According to transition-state theory on optB88-vdW//r²SCAN+rVV10, the reaction MoF6 → MoF5* + F* at a full inhibitor layer of (dimethylamino)trimethylsilane (bound by SiMe3(NMe2) + H* → SiC3H9* + C2H7N; 2.8 per nm²), less one molecule per cell, on a-SiO2 with a surface OH coverage of 4.1 per nm² (10 Pa gas pressure, 1.45 nm² cell) (remark: not checked against measurements; an unconfirmed saddle; one patch of a glass that a learned potential made; the slab has a lower form; with estimated vibrations) has a log10 of the first-order rate constant for reaction of the adsorbed species, in s⁻¹, at 400 °C of 6.3.